Computed values

With PBEsol on HSE06 geometries, we obtain for an Os-for-Ge substitution (OsGe) in tetragonal germanium dioxide (charge 0, spin 1, about D2h symmetry, nucleus: Ge with 6 O at 1.86 to 1.93 Å, 2.93 Å from the atom with the most spin, mean of 2 alike) (remark: the isotropic part lacks core polarization) an isotropic ⁷³Ge hyperfine constant of 6.24 MHz and a ⁷³Ge anisotropic hf coupling A$_{aniso}$ (A∥ = A$_{iso}$ + 2A_aniso) of 0.09 MHz.